DFT results

compound & system & functional & remark & result \\
\hline
surface reaction RuH$_2$(ads) + H(ads) → RuH(ads) + H$_2$(ads) on Al/Ru-terminated RuAl(110) & - & harmonic transition-state theory on rev-vdW-DF2 & this method missed its lab check on barriers; probably too high; only an estimate, as no saddle converged & common logarithm of the rate constant of the forward reaction in s⁻¹ per site, at 200 °C and unit coverages -1.2; common logarithm of the rate constant of the forward reaction in s⁻¹ per site, at 300 °C and unit coverages 1.9; common logarithm of the rate constant of the forward reaction in s⁻¹ per site, at 400 °C and unit coverages 4.1; log10(k$_{rev}$/s⁻¹) at 300 °C, per site at unit coverages 4.4 \\
elementary step SiH$_2$OC(CF$_3$)(CHC(CF$_3$)(O))* → SiH$_2$* + hfac* over Rh(100) & hfac: hexafluoroacetylacetonate & harmonic transition-state theory on RPBE//rev-vdW-DF2 & the saddle is mainly another motion than the bond's breaking; a reactant or product has no intact minimum; further bonds break past the saddle & decadic logarithm of the forward rate coefficient in s⁻¹ at 200 °C 12.4; decadic logarithm of the forward rate coefficient in s⁻¹ at 300 °C 12.4; decadic logarithm of the forward rate coefficient in s⁻¹ at 400 °C 12.4 \\